- ScC2 (C2/m): r²SCAN+SOC density of states within about 0.2 eV of the Fermi level 0.091 states/eV per atom
- MoW5Nb (Fmm2, no. 42), +1% (010) biaxial strain: HSE03 density of states within about 0.2 eV of the Fermi level 0.354 states/eV per atom
- MoNb3As6 (Cm, no. 8), pressurized to 6 GPa: DFT (r2SCAN) density of states within about 0.2 eV of the Fermi level 0.328 states/eV per atom
- Sc6ZrTiO2 (Cm): DFT (r2SCAN) density of states within about 0.2 eV of the Fermi level 1.100 states/eV per atom, shear modulus (Hill average) 48.86 GPa, Young's modulus (Hill average) 124.1 GPa, Poisson's ratio (Hill average) 0.270, longitudinal speed of sound in a polycrystal 6.279 km/s, transverse speed of sound in a polycrystal 3.524 km/s